Formula  Space group  Case  Method  Remark  Magnetization M [Bohr magnetons per atom]
RuCo2Ni  R3m  (11-20) slab, film 3.8 angstroms in thickness  r2SCAN  -  1.5
CuGeO3  C2/m  -  r2SCAN+D3(BJ)  not the ground state  0.2